First-principles data

Within PET-OMAD-S (machine-learned potential), Mo4NbTaP6 (Cm, no. 8) is found to have a lowest optical phonon at the zone centre (negative if imaginary) of 140.6 cm⁻¹.
ZrSnCa2O6 (Fm-3m, no. 225) (at a pressure of 5 GPa) was studied in DFT (PBEsol), where its lowest optical phonon at the zone centre (negative if imaginary) equals -245.8 cm⁻¹.
Within MACE-MPA-0 (machine-learned potential), AlGa2SbAs2 (Imm2, no. 44) is found to have a lowest optical phonon at the zone centre (negative if imaginary) of 67.47 cm⁻¹.
Within GFN1-xTB (tight binding), HgPb3Se4 (R-3m, no. 166) is found to have a lowest optical phonon at the zone centre (negative if imaginary) of 48.84 cm⁻¹.
ordered Ga0.25Al0.75N (Pm, no. 6) was studied in r2SCAN meta-GGA, where its lowest optical phonon at the zone centre (negative if imaginary) equals 181.0 cm⁻¹, its mean electronic relative permittivity equals 4.472 and its long-wavelength refractive index (mean over directions) equals 2.115.
GaAuS2 (P3m1, no. 156) was studied in MACE-MPA-0 (machine-learned potential), where its lowest optical phonon at the zone centre (negative if imaginary) equals 24.31 cm⁻¹.
Within optB88-vdW, niobium disulfide (NbS2) (P-3m1, no. 164) is found to have a lowest optical phonon at the zone centre (negative if imaginary) of 203.2 cm⁻¹.
Within DFT (PBEsol), a sheet of Pb2SSe (remark: doubtful) is found to have a lowest optical phonon at the zone centre (negative if imaginary) of 21.27 cm⁻¹.
Within DFT (PBE), aluminum niobate (AlNbO4) (Cmmm, no. 65) (under biaxial strain of +0.8% in the (010) plane) is found to have a lowest optical phonon at the zone centre (negative if imaginary) of -95.21 cm⁻¹, a mean electronic relative permittivity of 5.176 and a long-wavelength refractive index (mean over directions) of 2.275.
ordered Ge0.25Si0.75 (P3m1, no. 156) (+3% biaxial strain parallel to (0001), zero out-of-plane strain) was studied in r2SCAN meta-GGA, where its lowest optical phonon at the zone centre (negative if imaginary) equals 95.67 cm⁻¹.
SnSi2C3 (Imm2) was studied in PET-OMAD-S (machine-learned potential), where its lowest optical phonon at the zone centre (negative if imaginary) equals 83.68 cm⁻¹.
SrGa2 (P6/mmm) was studied in DFT (PBEsol), where its lowest optical phonon at the zone centre (negative if imaginary) equals 70.78 cm⁻¹.
CuAgCl2 (P3m1, no. 156) (+2.4% biaxial strain parallel to (0001), zero out-of-plane strain) was studied in GFN1-xTB (tight binding), where its lowest optical phonon at the zone centre (negative if imaginary) equals 45.27 cm⁻¹.
Within DFT-LDA, RhP4 (Immm, no. 71) is found to have a lowest optical phonon at the zone centre (negative if imaginary) of 112.7 cm⁻¹.
Within SevenNet-l3i5 (machine-learned potential), BeCl2 (P3121) is found to have a lowest optical phonon at the zone centre (negative if imaginary) of 46.55 cm⁻¹.
anatase TiO2 (I41/amd) was studied in DFT (PBEsol), where its lowest optical phonon at the zone centre (negative if imaginary) equals 139.6 cm⁻¹, its mean electronic relative permittivity equals 6.716, its long-wavelength refractive index (mean over directions) equals 2.591 and its birefringence (extraordinary less ordinary index) equals -0.113. In the lab, it shows an electronic permittivity of 6.25 (anatase, single crystal, from square of refractive index), a refractive index of 2.554 (anatase, at 589 nm) and a size of the birefringence of 0.073 (anatase, at 589 nm).
Cu2SrO2 (I41/amd, no. 141) (under biaxial strain of -0.8% in the (001) plane) was studied in DFT (PBE), where its lowest optical phonon at the zone centre (negative if imaginary) equals 56.12 cm⁻¹, its mean electronic relative permittivity equals 5.919 and its long-wavelength refractive index (mean over directions) equals 2.433.
Within PET-OMAD-S+D3(BJ) (machine-learned potential), CuPt-ordered In0.5Ga0.5Sb (R3m, no. 160) (at a pressure of 4 GPa) is found to have a lowest optical phonon at the zone centre (negative if imaginary) of 20.36 cm⁻¹.
Mg3SSe2 (I-4m2) was studied in r2SCAN meta-GGA, where its lowest optical phonon at the zone centre (negative if imaginary) equals 74.11 cm⁻¹.
Within SevenNet-l3i5 (machine-learned potential), SnTiO4 (Cmmm, no. 65) is found to have a lowest optical phonon at the zone centre (negative if imaginary) of -96.72 cm⁻¹.
Within r2SCAN meta-GGA, PbLiSi (P63/mmc, no. 194) (same cell size and shape as LiPbGe) is found to have a lowest optical phonon at the zone centre (negative if imaginary) of 41.97 cm⁻¹.
PbMg3S4 (Pm-3m, no. 221) was studied in PET-OMat-S (machine-learned potential), where its lowest optical phonon at the zone centre (negative if imaginary) equals 67.96 cm⁻¹.
Within PET-MAD-S 1.6 (machine-learned potential), ZnCdSSe (Pmm2, no. 25) (under uniaxial strain of +1.6% in the [001] direction, other dimensions fixed) is found to have a lowest optical phonon at the zone centre (negative if imaginary) of 63.35 cm⁻¹.
Sr4PdO6 (R-3c) was studied in DFT (PBE), where its lowest optical phonon at the zone centre (negative if imaginary) equals 77.38 cm⁻¹, its mean electronic relative permittivity equals 4.977 and its long-wavelength refractive index (mean over directions) equals 2.231.
γ-silver sulfide iodide was studied in vdW-DF-cx, where its lowest optical phonon at the zone centre (negative if imaginary) equals 49.01 cm⁻¹.
Within DFT (PBEsol), orthorhombic perovskite magnesium metagermanate (under biaxial strain of +1% in the (001) plane) is found to have a lowest optical phonon at the zone centre (negative if imaginary) of -43.03 cm⁻¹, a mean electronic relative permittivity of 4.084 and a long-wavelength refractive index (mean over directions) of 2.021. In experiments on unstrained MgGeO3 (phase not stated), the refractive index is 1.741 (at 589 nm, least principal value).
Within PET-MAD-S 1.6 (machine-learned potential), SnCu2Ag (Fm-3m, no. 225) is found to have a lowest optical phonon at the zone centre (negative if imaginary) of 100.6 cm⁻¹.
Within PET-OMat-S (machine-learned potential), PbSi3C2Ge2 (Amm2, no. 38) is found to have a lowest optical phonon at the zone centre (negative if imaginary) of 32.44 cm⁻¹.
Cu2InGaO4 (C2/m) (at 5 GPa) was studied in DFT (PBEsol), where its lowest optical phonon at the zone centre (negative if imaginary) equals 96.53 cm⁻¹.
Ag4As4Se7S (R3m, no. 160) was studied in SevenNet-l3i5 (machine-learned potential), where its lowest optical phonon at the zone centre (negative if imaginary) equals -55.20 cm⁻¹.
Within DFT (PBE), an isolated sheet of tin(II) iodide (SnI2) is found to have a lowest optical phonon at the zone centre (negative if imaginary) of 56.51 cm⁻¹.
Within PET-OMat-S (machine-learned potential), Pt5B4 (P63/mmc, no. 194) is found to have a lowest optical phonon at the zone centre (negative if imaginary) of -37.02 cm⁻¹.